{"compound": "(110)-oriented Al3FeMn2 surface", "space_group": "P4/mmm", "system": "d_slab = 8.0 Å", "method": "DFT-PBEsol", "vacuum work function [eV]": 4.7}
{"compound": "(001)-oriented MnMo5Nb6 surface", "space_group": "Immm", "system": "d_slab = 6.7 Å", "method": "HISS", "vacuum work function [eV]": 4.8}
{"compound": "MgCdCu3Si", "space_group": "P63mc", "method": "DFT-HSE06", "remark": "doubtful", "N(E) within ~0.4 eV of EF [states/eV per atom]": 0.177}
{"compound": "Cr10WRe", "space_group": "P-1", "method": "DFT-r2SCAN", "N(E) within ~0.4 eV of EF [states/eV per atom]": 0.758, "GH [GPa]": 142.0, "VRH Young's modulus [GPa]": 365.9, "enthalpy of mixing ΔH_mix from the C2/m end members WCr5 and ReCr5 [meV per atom]": -1.685, "Poisson's ratio (Hill)": 0.289, "speed of sound (longitudinal, polycrystalline) [km/s]": 6.845}
{"compound": "(11-20)-oriented ZnCd2S2Te surface", "space_group": "P3m1", "system": "d_slab = 8.3 Å", "method": "DFT-PBEsol", "E_surf [J/m^2]": 0.2}
{"compound": "WCr8", "space_group": "I4/mmm", "system": "(110) surface, 6.1 Å film", "method": "TASK", "vacuum work function [eV]": 4.5}
{"compound": "Sn3SeTe2", "space_group": "P-3m1", "system": "As substituting for Se, 1 in 4", "method": "DFT-HSE06", "calculated HOMO-LUMO energy gap ΔEHL [eV]": 0.000}
{"compound": "ordered In0.4Ga0.6P", "space_group": "I-4m2", "system": "neutral In vacancy defect, supercell size: 30 atoms", "observed": "In0.4Ga0.6P (alloy, F-43m): optical gap 1.85 eV (approximate, 3.5-4 nm film made by ion implantation on GaP(111), optical absorption)", "method": "DFT-HSE06", "calculated largest gap near EF [eV]": 1.581, "calculated HOMO-LUMO energy gap ΔEHL [eV]": 0.000}
{"compound": "AlPO4", "space_group": "Cmcm", "system": "Ge replacing P, substituted fraction x = 1/8", "method": "DFT (LDA)", "net spin magnetisation per cell [Bohr magnetons]": 1.001, "maximum atom-resolved spin moment [Bohr magnetons]": 0.235}
{"compound": "Zn2SiO4", "space_group": "I-42d", "system": "W substituting for Si, 1 in 4", "observed": "undoped Zn2SiO4 (willemite, R-3): band gap 5.4 eV", "method": "DFT-PBEsol", "remark": "doubtful: the moment doesn't fit the electron count, so bands are partly filled on this k-mesh", "calculated largest gap near EF [eV]": 2.568, "calculated HOMO-LUMO energy gap ΔEHL [eV]": 0.000}
{"compound": "LaSc2Ga2", "space_group": "I4/mmm", "system": "neutral La vacancy, 25-atom cell, from the pure elements", "method": "DFT-r2SCAN", "E_form [eV]": 4.6}
{"compound": "Cr4V3", "space_group": "R-3", "system": "Sn replacing vanadium, substituted fraction x = 1/12", "method": "HISS", "remark": "doubtful: this method may have relaxed the cell to another structure than the given one", "N(E) within ~0.4 eV of EF [states/eV per atom]": 0.427}